DFT results

Q: What does LAK ΔSCF on r2SCAN geometries give for a Zn atom (with a share of the trapped electrons; neighbours O at 1.99 and 2.04 Å; nearest metal Zn at 2.38 Å; 2.75 Å from the defect) at interstitial H (charge -1; as a hydroxyl; nearest metals Ga at 2.4 Å, Zn at 2.6 Å, Zn at 2.7 Å, Zn at 3.1 Å and Ga at 3.2 Å) in amorphous Ga-Zn-O with Ga:Zn = 2:1 (remark: not checked against measurements; a learned potential made the glass; metals trap two of the electrons; without the cell's charged background, about 0.2 eV higher per unit of positive charge)?
A: The core-level Zn 2p binding-energy shift (relative to its element's mean in the defect-free film) is 0.05 eV.